First-principles data

With GGA-PBEsol, we obtain for MgYNiCu [F-43m] a bulk resistivity at room temperature of 20 μΩ cm.

With GGA-PBEsol, we obtain for NbP [Pnma] an electron-phonon interaction constant lambda of 0.367 and a mean free path of electrons at room temperature of 5.031 nm.

With GGA-PBEsol, we obtain for In2Ga2NSb3 [Cm] (3 GPa) a mean atomic volume of 25 Å^3/atom.

With r2SCAN meta-GGA, we obtain for NiCo2Al3 [P4/mmm] a calculated band gap of 0.0 eV.

With HSE06 hybrid DFT, we obtain for GaAlB3N5 [R3m] (-0.75% equibiaxial strain in (0001)) a calculated band gap of 3.5 eV.

Calculations on Mo3Cu [P2/m] with MS-PBEl yield a mean atomic volume of 15 Å^3/atom.

With MACE-MPA-0 (machine-learned potential), we obtain for Y2Hf2RuIr3 [I4mm] a ΔH_f of -0.8 eV atom⁻¹.

With GGA-PBEsol, we obtain for BiO2 [C2/c] a lowest zone-center optical phonon frequency (negative if imaginary) of 51.53 cm-1.

With MACE-MPA-0 (machine-learned potential), we obtain for B4NP3 [P3m1] an elastic stiffness coefficient c44 of 80.44 GPa, a Voigt-Reuss-Hill Poisson ratio ν_VRH of 0.261, an empirically predicted hardness H_V of 14.31 GPa, a longitudinal wave velocity of the polycrystalline aggregate of 9.868 km s⁻¹, an aggregate shear-wave velocity V_S of 5.614 km s⁻¹ and a θ_D from the mean sound velocity of 852.1 K.

Calculations on Au2SbAsS4 [P1] (-3% equibiaxial strain in (010)) with HSEsol yield a calculated direct gap E_g,dir of 2.173 eV.

With r2SCAN meta-GGA, we obtain for Nb10PbSi [C2/m] a ⟨d⟩ from the Nb site to its 12 NNs of 2.988 Å.

With TPSS, we obtain for Y2Pt3PdGa2 [P3m1] a near-Fermi-level density of states (DOS, window half-width ≈ 0.2 eV) of 0.499 states/eV per atom.

Calculations on wurtzite CdS (uniaxial strain ε = +1% along [0001]) with r2SCAN meta-GGA yield an avg. transverse strain ε_T of -0.328 %.

With OFR2, we obtain for CsBrCl2 [R-3m] a mean atomic volume of 32 Å^3/atom.

With PET-OMat-S (machine-learned potential), we obtain for A15 Nb3Ge [Pm-3n] (uniaxial strain ε = +3% along [001]) an energy difference ΔE with respect to the unstrained lattice of 7.910 meV per atom and a longitudinal stress in uniaxial tension (+) or compression (−) of 4.421 GPa.

Calculations on FrKBr2 [R-3m] with r2SCAN meta-GGA yield a direction-averaged optical dielectric constant of 2.527, a direction-averaged n(0) of 1.590 and an extraordinary minus ordinary refractive index of 0.013.

With GFN1-xTB (tight binding), we obtain for Si7C [Pmm2] (-2.4% uniaxial strain along [100], other dimensions held) an energy difference ΔE with respect to the unstrained lattice of 6.300 meV per atom and a longitudinal stress in uniaxial tension (+) or compression (−) of -4.380 GPa.

With r2SCAN meta-GGA, we obtain for HfTiZrSn [P4mm] (on the lattice of HfTiNbSn) a near-Fermi-level density of states (DOS, window half-width ≈ 0.2 eV) of 1.183 states/eV per atom, an average v_F of 2.719 10⁵ m/s, a Drude plasma energy ħω_p averaged over directions of 3.922 eV, an ab-plane unscreened plasma frequency of 4.402 eV, a Drude ħω_p (c-axis component) of 2.719 eV and a ⟨ρλ⟩ (orientational average) of 11.09 10⁻¹⁶ Ω m².

With HSE06 hybrid DFT, we obtain for La2NCl [R-3m] an incompressibility of 72 GPa.

Calculations on Cr3MoRu2 [R-3m] with r2SCAN meta-GGA yield a ΔH_f of 0.3 eV atom⁻¹.

With MACE-MPA-0 (machine-learned potential), we obtain for CaHfSb2 [R3m] (lattice parameters set to CaTiSb2 values) a lowest zone-center optical phonon frequency (negative if imaginary) of 111.7 cm-1.

Calculations on AgZn2AlSO3 [Cm] with r2SCAN meta-GGA yield a mean atomic volume of 14 Å^3/atom.

Calculations on HfZr2Ru3 [P4/mmm] (-4.5% uniaxial strain along [001]) with AM05 yield a near-Fermi-level density of states (DOS, window half-width ≈ 0.2 eV) of 0.328 states/eV per atom, an energy difference ΔE with respect to the unstrained lattice of 36.74 meV per atom and a longitudinal stress in uniaxial tension (+) or compression (−) of -16.13 GPa.

Calculations on CdAl2Te4 [P-42m] with B3LYP yield a calculated direct gap E_g,dir of 2.585 eV.